Ru8W [I4/mmm, no. 139]
functional: PBEsol
C33: 499.0 GPa
C44: 243.7 GPa
VRH Poisson's ratio: 0.272
longitudinal sound speed in the polycrystalline material: 6.585 km s⁻¹
shear sound speed (polycrystalline): 3.683 km s⁻¹
Debye temperature from elastic constants: 510.9 K

Ag2InSc3 [P4/mmm, no. 123]
functional: r2SCAN
C33: 105.8 GPa
C44: 55.32 GPa
VRH Poisson's ratio: 0.307
longitudinal sound speed in the polycrystalline material: 4.630 km s⁻¹
shear sound speed (polycrystalline): 2.444 km s⁻¹
Debye temperature from elastic constants: 295.7 K

La2O6SrTi [R-3, no. 148]
functional: HSE06
C33: 184.2 GPa
C44: 39.90 GPa
VRH Poisson's ratio: 0.293
longitudinal sound speed in the polycrystalline material: 5.572 km s⁻¹
shear sound speed (polycrystalline): 3.014 km s⁻¹
Debye temperature from elastic constants: 409.1 K

beta-indium monoselenide, P63/mmc before relaxation
functional: PBEsol+D3(BJ)
C33: 55.57 GPa
C44: 12.71 GPa
VRH Poisson's ratio: 0.283

AuCuSb2Sr4 [P4/mmm, no. 123], using the Sr4CuAuBi2 cell parameters
functional: PBEsol
C33: 73.68 GPa
C44: 18.34 GPa
VRH Poisson's ratio: 0.234
longitudinal sound speed in the polycrystalline material: 3.315 km s⁻¹
shear sound speed (polycrystalline): 1.954 km s⁻¹
Debye temperature from elastic constants: 206.9 K

Li3Sc4Zn [P4/mmm, no. 123], using the Sc4Pd3Zn cell parameters
functional: PBEsol
C33: 84.84 GPa
C44: 40.29 GPa
VRH Poisson's ratio: 0.320
longitudinal sound speed in the polycrystalline material: 5.819 km s⁻¹
shear sound speed (polycrystalline): 2.994 km s⁻¹
Debye temperature from elastic constants: 384.2 K

INiO6Rb [P312, no. 149]
functional: PBEsol
C33: 59.88 GPa
C44: 14.50 GPa
VRH Poisson's ratio: 0.287
longitudinal sound speed in the polycrystalline material: 4.644 km s⁻¹
shear sound speed (polycrystalline): 2.537 km s⁻¹
Debye temperature from elastic constants: 339.6 K

B2IrPdSc [I-4m2, no. 119], using the ScIrCoB2 cell parameters
functional: PBEsol
C33: 513.7 GPa
C44: 157.2 GPa
VRH Poisson's ratio: 0.287
longitudinal sound speed in the polycrystalline material: 7.144 km s⁻¹
shear sound speed (polycrystalline): 3.907 km s⁻¹
Debye temperature from elastic constants: 582.4 K